Calculated properties

- triclinic Tl2CuI2F2 [No. 2]: r²SCAN+rVV10 modulus of the Cu atomic spin moment with SO coupling 0.56 Bohr magnetons
- NiAs-type cobalt monoantimonide: r2SCAN modulus of the Co atomic spin moment with SO coupling 0.72 Bohr magnetons
- Na2BaNpF8 [I-4m2]: r²SCAN+U modulus of the Np atomic spin moment with SO coupling 2.53 Bohr magnetons, total spin magnetization with SOC 2.88 μB per formula unit
- tetragonal V2NiAu [No. 123]: r2SCAN modulus of the V atomic spin moment with SO coupling 1.32 Bohr magnetons
- K2BaPuO4 [P2/m]: r2SCAN modulus of the Pu atomic spin moment with SO coupling 3.35 Bohr magnetons
- monoclinic Tl3Zn2CrF9 [No. 12]: r²SCAN+U modulus of the Cr atomic spin moment with SO coupling 3.14 Bohr magnetons, total spin magnetization with SOC 4.00 μB per formula unit
- stannite-type copper cobalt tin selenide: r2SCAN modulus of the Co atomic spin moment with SO coupling 2.27 Bohr magnetons
- rhombohedral Na4CeAc3S8 [No. 166]: r²SCAN+rVV10 modulus of the Ce atomic spin moment with SO coupling 0.99 Bohr magnetons, total spin magnetization with SOC 0.99 μB per formula unit
- monoclinic Cs2WBr4F2 [No. 12]: r²SCAN+U+rVV10 modulus of the W atomic spin moment with SO coupling 0.85 Bohr magnetons
- tetragonal HfNb2Mn3 [No. 123]: r2SCAN modulus of the Mn atomic spin moment with SO coupling 0.31 Bohr magnetons, total spin magnetization with SOC 0.38 μB per formula unit
- tetragonal Ba4Am3O10 [No. 139]: r2SCAN modulus of the Am atomic spin moment with SO coupling 4.42 Bohr magnetons, total spin magnetization with SOC 14.52 μB per formula unit
- tetragonal CuNiIO6 [No. 102]: r2SCAN modulus of the Cu atomic spin moment with SO coupling 0.93 Bohr magnetons, modulus of the Ni atomic spin moment with SO coupling 1.38 Bohr magnetons
- monoclinic CeCmCl5 [No. 11]: r²SCAN+U modulus of the Ce atomic spin moment with SO coupling 1.23 Bohr magnetons, Cm-site μ_spin magnitude (incl. SO coupling) 6.68 Bohr magnetons
- Ti5In2Sn [I4/mmm]: r2SCAN modulus of the Ti atomic spin moment with SO coupling 0.58 Bohr magnetons
- tetragonal GdAcV2O8 [No. 119]: r2SCAN modulus of the Gd atomic spin moment with SO coupling 6.88 Bohr magnetons, total spin magnetization with SOC 6.97 μB per formula unit
- monoclinic Pb2CdNpO6 [No. 14]: r2SCAN modulus of the Np atomic spin moment with SO coupling 0.91 Bohr magnetons
- cubic BaPu2O4 [No. 227]: r²SCAN+U modulus of the Pu atomic spin moment with SO coupling 4.26 Bohr magnetons, total spin magnetization with SOC 9.71 μB per formula unit
- NiTiTaO6 [P42nm]: r²SCAN+U modulus of the Ni atomic spin moment with SO coupling 1.05 Bohr magnetons
- rhombohedral Pu2Rh3Al [No. 166]: r2SCAN modulus of the Pu atomic spin moment with SO coupling 4.30 Bohr magnetons
- orthorhombic CuInUTe3 [No. 63]: r²SCAN+rVV10 modulus of the U atomic spin moment with SO coupling 2.06 Bohr magnetons, total spin magnetization with SOC 1.93 μB per formula unit
- monoclinic RbUTiO5 [No. 15]: r²SCAN+U modulus of the U atomic spin moment with SO coupling 0.83 Bohr magnetons
- rhombohedral Cr4SbSe8 [No. 166]: r2SCAN modulus of the Se atomic spin moment with SO coupling 0.17 Bohr magnetons, total spin magnetization with SOC 11.17 μB per formula unit
- SrCuOsO5 [C2/c]: r2SCAN modulus of the Os atomic spin moment with SO coupling 0.43 Bohr magnetons, total spin magnetization with SOC 0.90 μB per formula unit
- KMnICl2 [P21/m]: r²SCAN+U+rVV10 modulus of the Mn atomic spin moment with SO coupling 4.33 Bohr magnetons